First-principles data

1. ZrHfSr₂O₆ (space group I4/m, tetragonal), ε_biax = -1.5% in the (001) plane: PBE lattice constant a 5.710 Å, lattice constant c 8.433 Å, density 6.534 g/cm³, mean distance to the nearest neighbour 2.183 Å, shortest distance from O to its first shell of neighbours 2.067 Å, longest distance from O to its first shell of neighbours 2.119 Å
2. Co₃IrSc₁₁ (space group Fm-3m, cubic): PBE lattice constant a 13.25 Å
3. TiZrBa₂O₆ (space group P4/mmm, tetragonal), ε_biax = -2.4% in the (001) plane: PBEsol lattice constant a 5.626 Å, lattice constant c 4.176 Å, density 6.405 g/cm³, mean distance to the nearest neighbour 2.147 Å, shortest distance from Zr to its first shell of neighbours 2.054 Å, longest distance from Zr to its first shell of neighbours 2.088 Å
4. NiAl2 (space group P-3m1), +1% biaxial strain in the (0001) plane: r2SCAN lattice constant a 2.797 Å, lattice constant c 6.035 Å, density 4.574 g/cm³, mean distance to the nearest neighbour 2.459 Å, shortest distance from Al to its first shell of neighbours 2.459 Å, longest distance from Al to its first shell of neighbours 2.459 Å
5. ordered Hg₀.₁₂₅Zn₀.₈₇₅Te (space group Pm, monoclinic), ε_biax = +1.5% in the (010) plane: r2SCAN lattice constant a 7.668 Å, lattice constant b 4.317 Å, lattice constant c 14.69 Å, density 5.822 g/cm³, mean distance to the nearest neighbour 2.672 Å, shortest distance from Zn to its first shell of neighbours 2.640 Å
6. SnMg₆S₄Te₃ (space group Immm, orthorhombic), ε_biax = -0.5% in the (001) plane: PBEsol lattice constant a 3.868 Å, lattice constant b 5.714 Å, lattice constant c 27.75 Å, density 4.199 g/cm³, mean distance to the nearest neighbour 2.653 Å, shortest distance from Mg to its first shell of neighbours 2.552 Å
7. SnFe₃ (space group Fm-3m, cubic), moments aligned ferromagnetically: PBEsol lattice constant a 5.928 Å, density 9.126 g/cm³, mean distance to the nearest neighbour 2.567 Å
8. Ga₃PAs₂ (space group Cc, monoclinic), ε_biax = +0.75% in the (010) plane: r2SCAN lattice constant a 6.899 Å, lattice constant b 11.82 Å, lattice constant c 6.898 Å, density 4.884 g/cm³, mean distance to the nearest neighbour 2.401 Å, shortest distance from P to its first shell of neighbours 2.373 Å
9. WNbS₂Se₂ (space group Pm, monoclinic), +0.75% axial strain in the [010] direction: PBE+D3(BJ) lattice constant a 5.664 Å, lattice constant b 3.304 Å, lattice constant c 12.39 Å, density 7.141 g/cm³, mean distance to the nearest neighbour 2.475 Å, shortest distance from S to its first shell of neighbours 2.420 Å
10. Na₂SO (space group P31m, trigonal), ε_biax = -2% in the (0001) plane: PBE lattice constant a 7.032 Å, lattice constant c 4.891 Å, density 2.236 g/cm³, mean distance to the nearest neighbour 2.052 Å, shortest distance from Na to its first shell of neighbours 2.277 Å, longest distance from Na to its first shell of neighbours 2.493 Å
11. titanium monocarbide (space group P6₃/mmc, hexagonal): PBEsol lattice constant a 3.583 Å, lattice constant c 4.251 Å, density 4.207 g/cm³, mean distance to the nearest neighbour 2.069 Å, shortest distance from C to its first shell of neighbours 2.069 Å, longest distance from C to its first shell of neighbours 2.126 Å [experiment: a = 3.06 Å (hexagonal martensite, deformation-induced martensite); TiC (face-centred cubic, Fm-3m): density 4.93 g/cm³ (298 K)]
12. Mn₅Mg₂GeC₂ (space group P4/mbm, tetragonal): PBE lattice constant a 9.017 Å, lattice constant c 2.802 Å